Computed values

PBE0-D3(BJ) run on gaseous AlBr3(SMe2) finished: r_min(Al–Br), centre to ligand = 2.267 Å, maximum Al-Br distance between the central atom and its ligands = 2.280 Å, d_Al-S (central atom-ligand bond) = 2.386 Å, IAO partial charge of the central Al atom = 0.68 e, q(Al) of the central atom from Bader analysis = 2.34 e